First-principles data

V2Rh3Sn2As [Pbam] | GGA-PBE | E$_{f}$ -0.26 eV per atom
AuPdIn8 [C222] | WC (remark: doubtful: it includes the strain energy of another functional's geometry) | E$_{f}$ -0.16 eV per atom